Neutral antisite cobalt on the yttrium sublattice (Co$_{\mathrm{Y}}$) in intermetallic YMnCo$_{4}$ [F$\bar{4}$3m, #216] (24-atom supercell, elemental reference states) was studied in AM05 (remark: doubtful: it includes the strain energy of another functional's geometry), where its defect formation enthalpy ΔH$_{f}$ equals 2.29 eV.
Within HSE03, Se$_{3}$S$_{5}$ [P1, #1] is found to have an average electron effective mass of 0.63 m0.
Within r2SCAN+D3(BJ), lead ruthenium oxide (PbRuO$_{3}$) [P2$_{1}$/m, #11] is found to have an average volume per atom of 13.1 Å3/atom.
A (110)-oriented surface of intermetallic AuZn$_{2}$Ga [P4/mmm, #123] (slab thickness = 7.4 Å) was studied in DFT (LDA) (remark: doubtful), where its density of states N(E) averaged over approximately E$_{F}$ ± 0.2 eV equals 0.279 states/eV per atom.
Within r2SCAN+rVV10, a neutral B vacancy (site 1 of 2) in MnCoB2 [Pmc21] (32-atom cell) is found to have a density of states N(E) averaged over approximately E$_{F}$ ± 0.4 eV of 0.468 states/eV per atom, a spin polarisation in the vicinity of the Fermi level of -34.72 %, a total magnetic moment per cell of 22.61 Bohr magnetons and a maximum site-projected spin moment of 2.815 Bohr magnetons.
Within DFT-HSE06, a (100)-oriented surface of intermetallic BaCaZnBi$_{2}$ [Cmc2$_{1}$, #36] (slab thickness = 7.1 Å) is found to have an electron affinity χ of 3.10 eV.
Within SG4, ordered Zr$_{0.5}$Ti$_{0.5}$As [P$\bar{3}$m1, #164] is found to have a computed E$_{gap}$ of 0.00 eV.
Within DFT-r2SCAN, a neutral copper vacancy defect (v$_{\mathrm{Cu}}$) in intermetallic NbCo$_{4}$Cu [F$\bar{4}$3m, #216] (supercell of 24 atoms) is found to have a mean radial displacement of the defect's first coordination shell (positive outward) of 0.001 Å and a displacement d$_{max}$ of the most displaced host atom of 0.002 Å.